{"compound": "bixbyite In2O3", "system": "(N_O + V_O) complex, M_tot = 1 μ_B at q = +2, M_tot = 0 μ_B at q = +1, metastable state at q = +1", "method": "DFT-r2SCAN", "remark": "one charge is never the lowest (negative U)", "configuration-coordinate difference ΔQ between the q = +2 and q = +1 equilibrium geometries [amu^½ Å]": 3.03, "largest atomic displacement between the +2 and +1 charge states [angstrom]": 0.31}
{"compound": "hydroxylated (0001) surface of hexagonal La2O3 with 10.0 OH groups per nm²", "system": "F atom (bonded to La of the surface; accepting 3 H bonds from O) of reacted XeF2 (split into Xe (with no bond to the surface) and 2 × F (on La)), θ = 0.83 nm⁻²", "method": "PBEsol ΔSCF on r2SCAN+rVV10 geometries", "remark": "its lab check passed, but had no case like this; one of several forms of this termination; the surface is metastable, as it has a lower form; other products may be lower; a little less sure, as it converged slowly", "F 1s binding energy (referenced to the vacuum level of the adsorbate-free surface, calibrated to one measured line) [eV]": 686.71}